First-principles data

Interstitial Re in diamond cubic elemental silicon (charge 0, spin 1/2, about D2 symmetry, nucleus: Si with 4 Si at 2.35 to 2.39 Å and 1 Re at 2.72 Å, 2.72 Å from the atom with the most spin, mean of 2 alike, the lower in axial coupling's size of 2 such) was studied in HSE06 (remark: rough, as it's sensitive to the k-mesh; the isotropic part lacks core polarization), where its ²⁹Si principal hyperfine coupling constant (smallest in magnitude) equals 11.7 MHz, its ²⁹Si A-tensor principal component of second-largest magnitude equals 13.3 MHz and its largest-magnitude principal value of the ²⁹Si hyperfine tensor equals 14.0 MHz.